Relaxed structures from a DFT study of Ni on Si's site at the C core of the Frank partial of vacancy type in SiC (P63mc)

They can include metastable forms and reference structures, such as a clean host or a free molecule. Learned potentials proposed many of the starting structures, and made any amorphous part.

The defect in the dipole's cell (C360NiSi359, charge -2), relaxed in r2SCAN:
720
Lattice="15.9459 -19.0004 0.0069 16.0182 19.0004 0.1043 0 0 12.3107" pbc="T T T"
C 15.936 -9.073 0.031
Si 19.474 -8.431 0.047
C 14.192 -6.488 0.05
Si 10.658 -5.583 0.022
C 21.252 -8.991 0.05
C 19.478 -6.543 0.068
Si 15.977 -5.925 0.065
Si 21.233 -5.859 0.071
C 16.022 -4.056 0.098
C 21.248 -3.996 0.088
C 10.701 -3.729 0.071
Si 17.785 -3.432 0.101
Si 12.527 -3.318 0.101
C 17.858 -1.561 0.133
Si 16.115 -0.93 0.146
Si 21.348 -0.905 0.13
C 9.045 2.999 0.076
C 14.29 3.418 0.147
C 19.489 3.421 0.135
Si 10.734 3.779 0.127
Si 21.251 3.977 0.127
Si 16.028 4.058 0.137
C 10.711 5.643 0.102
Si 7.133 5.753 0.062
C 21.277 5.843 0.099
C 16.012 5.934 0.112
Si 12.464 6.392 0.108
Si 17.772 6.569 0.106
C 7.131 7.666 0.061
C 12.475 8.27 0.09
C 17.77 8.462 0.086
Si 10.664 8.691 0.082
Si 15.994 9.08 0.086
C 10.665 10.574 0.065
C 12.629 -1.491 0.174
Si 10.886 -0.8 0.236
C 16.106 0.935 0.17
C 21.252 0.919 0.238
C 10.977 0.969 0.226
Si 19.526 1.548 0.183
Si 14.367 1.555 0.186
Ni 9.031 1.073 0.435
Si 6.453 0.243 1.242
C 7.998 -3.346 1.422
Si 4.468 -2.304 1.428
C 4.521 -0.357 1.357
Si 0.799 0.322 1.437
C 25.277 0.461 1.429
C 16.793 -16.754 1.478
C 18.627 -14.201 1.523
C 13.24 -14.039 1.509
Si 15.037 -13.49 1.518
Si 20.419 -13.519 1.547
C 15.047 -11.571 1.545
C 9.733 -11.105 1.524
Si 13.289 -10.825 1.54
C 7.945 -8.398 1.506
Si 11.514 -8.153 1.543
C 6.162 -5.689 1.482
Si 7.97 -5.241 1.469
C 2.634 -2.903 1.452
Si 27.19 0.527 1.522
C 6.374 2.288 1.483
Si 2.679 2.874 1.474
C 20.406 -11.586 1.573
Si 18.613 -10.996 1.562
C 18.599 -9.095 1.58
C 13.268 -8.933 1.557
C 23.925 -8.739 1.6
Si 16.83 -8.455 1.576
Si 22.119 -8.3 1.594
C 16.841 -6.566 1.601
C 22.116 -6.432 1.607
C 11.517 -6.274 1.561
Si 18.607 -5.932 1.609
Si 13.333 -5.828 1.59
Si 23.864 -5.703 1.602
C 18.639 -4.061 1.634
C 13.386 -3.979 1.631
C 23.84 -3.886 1.602
Si 15.168 -3.411 1.64
Si 20.39 -3.399 1.633
Si 9.82 -3.029 1.617
Si 25.49 -2.962 1.598
C 29.112 -2.931 1.579
Si 24.22 -1.085 1.562
C 30.903 -0.306 1.555
C 27.373 2.52 1.578
Si 29.192 3.023 1.587
Si 8.09 3.298 1.59
Si 23.88 3.787 1.586
C 8.038 5.237 1.617
C 23.936 5.64 1.598
C 18.641 5.93 1.647
Si 25.756 5.995 1.611
Si 9.783 6.108 1.633
Si 15.126 6.539 1.648
Si 20.418 6.499 1.636
C 9.801 7.996 1.623
Si 7.985 8.382 1.603
C 15.126 8.427 1.629
C 20.419 8.384 1.62
Si 23.995 8.713 1.614
Si 13.332 8.949 1.626
Si 18.658 9.072 1.622
C 13.321 10.849 1.608
C 18.642 10.971 1.606
Si 11.512 11.308 1.602
Si 22.202 11.405 1.605
Si 16.86 11.633 1.605
C 11.496 13.223 1.593
C 16.843 13.556 1.588
Si 13.218 14.094 1.587
Si 18.641 14.172 1.582
Si 14.975 16.757 1.566
C 15.249 -1.547 1.68
C 20.479 -1.542 1.665
Si 13.51 -0.907 1.7
Si 18.719 -0.933 1.674
C 13.523 0.936 1.724
C 18.675 0.93 1.715
Si 16.941 1.563 1.705
C 11.674 3.344 1.688
C 16.891 3.441 1.678
C 22.094 3.354 1.669
Si 13.402 3.995 1.681
Si 18.64 4.052 1.671
C 13.375 5.851 1.652
C 9.913 -1.208 1.813
Si 11.763 1.524 1.751
Si 22.174 1.497 1.807
C 8.711 -0.187 2.113
C 7.278 -0.648 2.65
Si 7.161 -2.554 2.918
Si 3.583 0.3 2.92
Si 24.468 1.265 2.929
C 14.049 -16.693 3.017
Si 15.881 -16.101 3.022
Si 8.847 -7.86 3.046
C 8.831 -5.965 3.026
Si 5.306 -4.964 3.013
C 5.332 -3.034 2.977
C 1.727 -0.326 2.965
C 3.6 2.234 3.005
Si 5.424 2.907 3.024
C 15.921 -14.174 3.052
Si 17.721 -13.558 3.065
Si 12.386 -13.301 3.052
C 17.722 -11.637 3.094
C 12.388 -11.386 3.075
Si 15.946 -10.97 3.089
Si 21.269 -10.882 3.121
Si 10.639 -10.576 3.066
C 15.936 -9.073 3.109
C 21.252 -8.992 3.128
C 10.602 -8.685 3.076
Si 14.178 -8.365 3.102
Si 19.474 -8.431 3.125
Si 24.8 -8.032 3.14
C 14.192 -6.487 3.126
C 19.478 -6.543 3.145
C 24.8 -6.162 3.14
Si 15.977 -5.925 3.142
Si 21.234 -5.86 3.149
Si 10.659 -5.582 3.102
Si 26.52 -5.256 3.138
Si 22.987 -3.308 3.14
C 26.491 -3.328 3.134
Si 28.16 -2.326 3.115
C 23.148 -1.416 3.124
C 28.074 -0.27 3.075
Si 29.966 0.354 3.094
C 24.705 3.093 3.108
Si 26.545 3.318 3.124
C 5.392 4.874 3.08
C 26.607 5.245 3.147
Si 7.128 5.751 3.137
Si 23.077 6.318 3.145
C 7.13 7.664 3.141
C 10.665 10.572 3.143
C 21.303 10.837 3.146
C 15.976 10.983 3.147
Si 14.176 11.557 3.144
Si 19.537 11.578 3.143
C 14.149 13.498 3.128
C 19.523 13.494 3.125
Si 15.93 14.189 3.124
C 15.906 16.117 3.106
Si 17.732 16.75 3.092
C 16.021 -4.056 3.173
C 21.248 -3.996 3.165
C 10.705 -3.726 3.154
Si 17.785 -3.433 3.177
Si 12.539 -3.334 3.178
C 17.856 -1.561 3.208
Si 16.112 -0.931 3.218
Si 21.347 -0.905 3.207
C 16.098 0.933 3.242
C 8.994 2.876 3.189
C 14.288 3.415 3.223
C 19.488 3.42 3.213
Si 10.731 3.754 3.214
Si 21.251 3.977 3.205
Si 16.026 4.056 3.214
C 10.692 5.617 3.185
C 21.277 5.843 3.177
C 16.011 5.932 3.19
Si 12.459 6.38 3.186
Si 17.772 6.568 3.183
C 23.078 8.196 3.151
C 12.471 8.261 3.168
C 17.77 8.462 3.165
Si 10.662 8.689 3.159
Si 21.323 8.946 3.157
Si 15.994 9.079 3.164
C 12.672 -1.509 3.253
Si 10.955 -0.867 3.298
C 11.022 0.921 3.339
C 21.251 0.919 3.315
Si 19.525 1.547 3.259
Si 14.358 1.553 3.255
Si 9.202 1.022 3.423
Si 6.352 0.199 4.308
C 4.492 -0.37 4.433
Si 7.97 -5.237 4.549
C 7.994 -3.338 4.498
C 2.626 -2.908 4.531
Si 4.455 -2.319 4.502
Si 0.797 0.321 4.514
C 25.277 0.461 4.507
C 16.792 -16.755 4.555
C 18.625 -14.202 4.6
C 13.24 -14.039 4.586
Si 15.037 -13.491 4.596
Si 20.415 -13.519 4.624
C 15.046 -11.571 4.623
C 9.733 -11.105 4.601
Si 18.612 -10.996 4.64
Si 13.289 -10.825 4.617
C 13.268 -8.933 4.634
C 7.945 -8.397 4.584
Si 11.514 -8.153 4.621
C 11.519 -6.273 4.64
C 6.163 -5.686 4.559
Si 24.22 -1.085 4.639
C 30.902 -0.306 4.633
Si 27.19 0.527 4.6
C 6.355 2.278 4.556
Si 2.676 2.873 4.55
Si 14.974 16.756 4.643
C 20.404 -11.586 4.651
C 18.599 -9.094 4.657
C 23.926 -8.74 4.678
Si 16.83 -8.455 4.654
Si 22.119 -8.3 4.672
C 16.841 -6.565 4.678
C 22.116 -6.433 4.685
Si 18.607 -5.932 4.686
Si 13.336 -5.831 4.669
Si 23.864 -5.703 4.679
C 18.639 -4.061 4.711
C 13.391 -3.983 4.712
C 23.84 -3.886 4.679
Si 15.174 -3.414 4.719
Si 20.39 -3.399 4.71
Si 9.811 -3.013 4.689
Si 25.49 -2.962 4.675
C 29.112 -2.931 4.657
C 20.479 -1.542 4.741
Si 18.719 -0.933 4.75
C 27.374 2.52 4.656
Si 29.192 3.023 4.665
Si 8.046 3.306 4.699
C 22.094 3.353 4.746
Si 23.88 3.787 4.664
Si 18.639 4.051 4.748
C 8.034 5.223 4.691
C 23.936 5.64 4.676
C 13.372 5.846 4.73
C 18.641 5.929 4.725
Si 25.756 5.995 4.688
Si 9.78 6.103 4.714
Si 15.126 6.537 4.725
Si 20.418 6.499 4.714
C 9.799 7.99 4.701
Si 7.984 8.381 4.68
C 15.125 8.425 4.707
C 20.419 8.384 4.699
Si 23.995 8.713 4.692
Si 13.33 8.946 4.703
Si 18.657 9.072 4.7
C 13.321 10.847 4.685
C 18.642 10.971 4.686
Si 11.512 11.307 4.68
Si 22.202 11.406 4.683
Si 16.859 11.632 4.683
C 11.496 13.222 4.67
C 16.841 13.553 4.666
Si 13.218 14.094 4.665
Si 18.638 14.168 4.659
C 15.263 -1.551 4.76
Si 13.533 -0.912 4.785
C 13.548 0.93 4.811
C 18.673 0.929 4.79
Si 16.939 1.562 4.779
C 11.675 3.327 4.767
C 16.89 3.44 4.754
Si 13.405 3.992 4.758
C 9.935 -1.178 4.881
Si 11.805 1.509 4.855
Si 22.174 1.497 4.884
C 8.755 -0.071 5.141
C 7.281 -0.57 5.705
Si 7.18 -2.519 5.988
C 1.724 -0.328 6.044
Si 3.572 0.299 6.004
Si 24.468 1.265 6.007
C 14.049 -16.693 6.095
Si 15.881 -16.101 6.1
C 15.92 -14.174 6.13
Si 17.72 -13.558 6.143
Si 12.386 -13.301 6.13
Si 10.639 -10.576 6.143
Si 8.848 -7.858 6.123
C 8.832 -5.96 6.104
Si 5.313 -4.955 6.09
C 5.345 -3.013 6.054
C 3.595 2.233 6.082
Si 5.415 2.903 6.104
C 17.721 -11.637 6.172
C 12.388 -11.386 6.152
Si 15.946 -10.97 6.167
Si 21.268 -10.882 6.197
C 15.937 -9.074 6.186
C 21.253 -8.993 6.206
C 10.601 -8.685 6.153
Si 14.179 -8.366 6.18
Si 19.474 -8.431 6.202
Si 24.8 -8.032 6.218
C 14.194 -6.488 6.205
C 19.478 -6.543 6.223
C 24.8 -6.162 6.217
Si 15.979 -5.926 6.22
Si 21.233 -5.859 6.226
Si 10.659 -5.574 6.176
Si 26.52 -5.255 6.216
C 21.247 -3.996 6.243
C 10.704 -3.711 6.226
Si 22.987 -3.308 6.218
C 26.491 -3.328 6.212
Si 28.16 -2.326 6.192
C 23.147 -1.416 6.202
C 28.074 -0.27 6.153
Si 29.966 0.354 6.172
C 24.705 3.093 6.186
Si 26.545 3.318 6.202
C 5.39 4.872 6.156
C 26.607 5.245 6.224
Si 7.124 5.75 6.215
Si 23.077 6.318 6.223
C 7.13 7.66 6.215
C 23.078 8.196 6.229
C 12.47 8.26 6.246
C 17.769 8.461 6.243
Si 10.661 8.689 6.237
Si 21.323 8.947 6.234
Si 15.993 9.078 6.242
C 10.665 10.571 6.22
C 21.304 10.839 6.224
C 15.976 10.982 6.225
Si 14.176 11.556 6.221
Si 19.539 11.581 6.22
C 14.148 13.497 6.206
C 19.528 13.501 6.202
Si 15.929 14.189 6.202
C 15.905 16.116 6.185
Si 17.73 16.748 6.172
C 16.024 -4.057 6.252
Si 17.788 -3.433 6.256
Si 12.542 -3.333 6.255
C 17.861 -1.562 6.287
C 12.68 -1.508 6.332
Si 16.121 -0.932 6.299
Si 21.347 -0.905 6.285
C 16.109 0.932 6.323
Si 19.524 1.547 6.336
Si 14.374 1.552 6.339
C 8.99 2.873 6.27
C 14.29 3.414 6.301
C 19.489 3.42 6.289
Si 10.734 3.751 6.296
Si 21.251 3.976 6.282
Si 16.029 4.056 6.291
C 10.691 5.613 6.262
C 21.278 5.843 6.254
C 16.011 5.932 6.267
Si 12.459 6.379 6.264
Si 17.772 6.568 6.261
Si 10.968 -0.864 6.384
C 11.038 0.924 6.433
C 21.25 0.918 6.391
Si 9.22 1.032 6.556
Si 6.364 0.225 7.388
C 4.499 -0.362 7.51
C 16.792 -16.755 7.634
C 6.165 -5.682 7.637
Si 7.971 -5.23 7.625
C 7.997 -3.325 7.572
C 2.63 -2.905 7.608
Si 4.461 -2.31 7.582
Si 0.798 0.321 7.595
C 25.277 0.461 7.585
C 6.357 2.285 7.637
Si 2.675 2.874 7.631
C 18.625 -14.202 7.678
C 13.24 -14.039 7.664
Si 15.037 -13.49 7.674
Si 20.414 -13.519 7.703
C 15.046 -11.571 7.701
C 20.404 -11.586 7.728
C 9.733 -11.105 7.679
Si 18.611 -10.996 7.717
Si 13.289 -10.825 7.695
C 18.598 -9.094 7.735
C 13.268 -8.932 7.712
Si 16.83 -8.455 7.732
C 7.945 -8.396 7.661
Si 22.118 -8.299 7.749
Si 11.514 -8.152 7.697
C 11.519 -6.271 7.714
Si 13.336 -5.831 7.746
C 29.112 -2.931 7.734
Si 24.219 -1.085 7.717
C 30.903 -0.306 7.712
Si 27.19 0.527 7.677
C 27.374 2.52 7.733
Si 29.192 3.023 7.743
Si 23.88 3.787 7.741
C 11.496 13.223 7.748
C 16.843 13.555 7.743
Si 13.218 14.094 7.742
Si 18.64 14.171 7.737
Si 14.975 16.756 7.722
C 23.926 -8.738 7.754
C 16.841 -6.565 7.757
C 22.116 -6.432 7.763
Si 18.607 -5.932 7.765
Si 23.864 -5.703 7.757
C 18.64 -4.061 7.79
C 13.392 -3.983 7.789
C 23.84 -3.885 7.757
Si 15.175 -3.414 7.797
Si 20.391 -3.399 7.789
Si 9.815 -3.01 7.769
Si 25.49 -2.962 7.753
C 15.267 -1.551 7.839
C 20.48 -1.542 7.82
Si 18.721 -0.933 7.83
Si 8.047 3.314 7.787
C 11.68 3.329 7.846
C 16.893 3.44 7.832
C 22.094 3.353 7.824
Si 13.41 3.994 7.837
Si 18.641 4.051 7.826
C 8.033 5.229 7.767
C 23.936 5.64 7.753
C 13.374 5.847 7.807
C 18.642 5.929 7.802
Si 25.756 5.995 7.766
Si 9.78 6.107 7.793
Si 15.127 6.538 7.803
Si 20.418 6.499 7.791
C 9.799 7.992 7.777
Si 7.984 8.384 7.755
C 15.125 8.426 7.784
C 20.419 8.384 7.776
Si 23.995 8.714 7.769
Si 13.331 8.947 7.781
Si 18.658 9.073 7.777
C 13.321 10.848 7.763
C 18.643 10.973 7.762
Si 11.512 11.308 7.757
Si 22.203 11.408 7.76
Si 16.86 11.633 7.76
Si 13.539 -0.911 7.868
C 13.56 0.931 7.892
C 18.677 0.929 7.869
Si 11.821 1.513 7.946
Si 16.945 1.562 7.86
C 9.941 -1.175 7.96
Si 22.174 1.497 7.961
C 8.763 -0.064 8.231
C 7.285 -0.564 8.778
C 5.348 -3.011 9.131
Si 7.182 -2.516 9.068
C 1.731 -0.326 9.123
Si 3.583 0.303 9.087
Si 24.468 1.265 9.084
C 14.049 -16.692 9.173
Si 15.881 -16.101 9.179
C 15.921 -14.174 9.208
Si 17.721 -13.558 9.222
Si 12.386 -13.301 9.207
C 17.722 -11.637 9.25
C 12.388 -11.386 9.23
Si 15.946 -10.97 9.245
Si 10.639 -10.575 9.22
C 10.602 -8.684 9.23
Si 8.847 -7.858 9.2
C 8.832 -5.961 9.179
Si 5.314 -4.953 9.169
C 28.074 -0.27 9.231
C 3.599 2.236 9.162
Si 5.422 2.908 9.189
C 5.391 4.875 9.234
Si 21.267 -10.878 9.274
C 15.937 -9.073 9.264
C 21.251 -8.99 9.283
Si 14.178 -8.365 9.258
Si 19.473 -8.43 9.28
Si 24.799 -8.031 9.296
C 14.193 -6.487 9.284
C 19.478 -6.542 9.301
C 24.8 -6.162 9.295
Si 15.978 -5.926 9.299
Si 21.233 -5.859 9.304
Si 10.66 -5.579 9.252
Si 26.52 -5.255 9.293
C 16.023 -4.056 9.332
C 21.248 -3.996 9.321
C 10.707 -3.719 9.299
Si 17.787 -3.433 9.335
Si 12.543 -3.334 9.333
Si 22.987 -3.308 9.296
C 26.491 -3.328 9.289
Si 28.16 -2.325 9.27
C 23.148 -1.416 9.28
Si 29.966 0.354 9.251
C 9 2.883 9.346
C 24.705 3.093 9.264
Si 26.545 3.318 9.28
C 26.607 5.245 9.302
C 10.694 5.622 9.337
Si 7.122 5.764 9.291
C 21.278 5.843 9.332
C 16.013 5.933 9.345
Si 23.077 6.319 9.3
Si 12.461 6.384 9.343
Si 17.773 6.569 9.338
C 7.127 7.672 9.288
C 23.078 8.196 9.306
C 12.471 8.264 9.323
C 17.771 8.463 9.32
Si 10.662 8.692 9.314
Si 21.323 8.948 9.311
Si 15.995 9.08 9.319
C 10.665 10.574 9.297
C 21.304 10.839 9.301
C 15.976 10.984 9.302
Si 14.176 11.558 9.298
Si 19.54 11.582 9.298
C 14.149 13.498 9.283
C 19.529 13.503 9.279
Si 15.931 14.19 9.28
C 15.908 16.118 9.262
Si 17.734 16.75 9.251
C 17.86 -1.562 9.367
C 12.682 -1.51 9.408
Si 16.118 -0.931 9.382
Si 21.348 -0.905 9.363
C 16.112 0.933 9.402
Si 19.526 1.547 9.415
Si 14.378 1.554 9.423
C 14.296 3.416 9.377
C 19.488 3.42 9.368
Si 10.741 3.762 9.376
Si 21.251 3.976 9.36
Si 16.032 4.058 9.368
Si 10.975 -0.862 9.465
C 11.047 0.924 9.509
C 21.252 0.918 9.47
Si 9.239 1.049 9.668
Si 6.382 0.239 10.471
C 7.997 -3.339 10.649
C 4.517 -0.361 10.595
C 16.793 -16.754 10.711
C 13.24 -14.038 10.742
C 7.945 -8.397 10.738
C 6.163 -5.685 10.714
Si 7.969 -5.238 10.702
C 2.636 -2.903 10.687
Si 4.469 -2.308 10.663
Si 0.801 0.322 10.673
C 25.277 0.461 10.662
C 6.372 2.29 10.716
Si 2.678 2.874 10.711
C 18.627 -14.201 10.756
Si 15.037 -13.49 10.752
Si 20.418 -13.519 10.783
C 15.047 -11.571 10.778
C 20.406 -11.585 10.806
C 9.733 -11.104 10.756
Si 18.613 -10.996 10.795
Si 13.289 -10.825 10.773
C 18.598 -9.094 10.813
C 13.268 -8.933 10.79
C 23.925 -8.737 10.833
Si 16.83 -8.455 10.81
Si 22.118 -8.299 10.827
Si 11.514 -8.152 10.775
C 16.841 -6.565 10.834
C 22.115 -6.432 10.84
C 11.518 -6.273 10.792
Si 18.606 -5.932 10.843
Si 13.334 -5.828 10.826
Si 23.864 -5.703 10.835
C 23.84 -3.885 10.835
Si 9.817 -3.037 10.846
Si 25.49 -2.962 10.831
C 29.113 -2.931 10.812
Si 24.22 -1.085 10.795
C 30.904 -0.306 10.789
Si 27.19 0.527 10.755
C 27.373 2.52 10.811
Si 29.192 3.023 10.82
Si 23.88 3.787 10.819
C 8.03 5.258 10.83
C 23.936 5.64 10.831
Si 25.756 5.995 10.843
Si 7.984 8.384 10.834
Si 23.995 8.713 10.846
C 13.322 10.85 10.84
C 18.643 10.973 10.84
Si 11.512 11.308 10.835
Si 22.202 11.406 10.838
Si 16.861 11.634 10.838
C 11.496 13.223 10.826
C 16.844 13.556 10.821
Si 13.218 14.095 10.82
Si 18.642 14.173 10.815
Si 14.976 16.757 10.8
C 18.64 -4.061 10.868
C 13.387 -3.979 10.871
Si 15.17 -3.411 10.877
Si 20.391 -3.399 10.867
C 15.256 -1.548 10.92
C 20.48 -1.542 10.898
Si 18.72 -0.933 10.908
C 18.677 0.929 10.949
Si 16.944 1.563 10.941
Si 8.078 3.342 10.874
C 11.693 3.348 10.913
C 16.892 3.441 10.911
C 22.094 3.353 10.902
Si 13.413 4.001 10.911
Si 18.64 4.052 10.905
C 13.38 5.855 10.884
C 18.642 5.93 10.88
Si 9.783 6.116 10.871
Si 15.129 6.541 10.88
Si 20.418 6.499 10.869
C 9.8 8 10.853
C 15.127 8.429 10.861
C 20.419 8.384 10.853
Si 13.333 8.95 10.859
Si 18.658 9.073 10.855
C 9.921 -1.212 11.011
Si 13.521 -0.905 10.956
C 13.555 0.936 10.968
Si 11.81 1.531 11.026
Si 22.174 1.497 11.039
C 8.789 -0.159 11.289
C 7.362 -0.577 11.839
Si 5.316 -4.953 12.248
C 5.355 -3.009 12.211
Si 7.195 -2.53 12.153
C 1.732 -0.325 12.199
Si 3.59 0.303 12.169
Si 24.468 1.265 12.161
C 3.602 2.236 12.239
C 14.049 -16.692 12.25
Si 15.881 -16.1 12.256
C 15.921 -14.173 12.286
Si 17.721 -13.558 12.299
Si 12.386 -13.301 12.285
C 17.722 -11.637 12.327
C 12.388 -11.386 12.307
Si 15.947 -10.97 12.322
Si 10.639 -10.576 12.298
C 10.602 -8.685 12.308
Si 14.178 -8.365 12.335
Si 8.846 -7.861 12.278
C 8.83 -5.966 12.257
Si 28.16 -2.325 12.348
C 28.074 -0.27 12.308
Si 29.967 0.354 12.327
Si 5.429 2.904 12.266
C 24.705 3.093 12.341
C 5.396 4.873 12.313
C 15.908 16.118 12.339
Si 17.735 16.751 12.328
Si 21.27 -10.881 12.353
Si 24.799 -8.032 12.374
C 24.8 -6.162 12.373
Si 26.52 -5.255 12.371
Si 22.987 -3.308 12.374
C 26.491 -3.328 12.367
C 23.148 -1.416 12.357
Si 26.545 3.318 12.357
C 26.607 5.245 12.38
Si 23.077 6.318 12.378
C 23.078 8.196 12.384
Si 21.323 8.947 12.389
C 21.304 10.838 12.378
C 15.976 10.984 12.38
Si 14.176 11.558 12.376
Si 19.54 11.582 12.376
C 14.149 13.498 12.361
C 19.53 13.503 12.358
Si 15.931 14.19 12.357
